r²SCAN predicts that MgCd3S2Se2 [R3m] has a volume of 21 Å³/atom. MACE-MPA-0 (machine-learned potential) gives Cs4Cu3Ag [Pmm2] a volume of 42 Å³/atom.